Calculated properties

[r²SCAN+SOC] ordered In0.5Ga0.5Sb (Pmc21), (110) facet, film thickness 11.6 Å (remark: doubtful: it includes the strain energy of another functional's geometry): specific surface energy = 0.4 J/m2
[LDA] C14 Laves phase ScTc2, neutral missing technetium atom (V_Tc) (6-fold site), 36-site supercell, μ_Sc at the Sc-rich limit (remark: doubtful: it includes the strain energy of another functional's geometry): E_form = 2.6 eV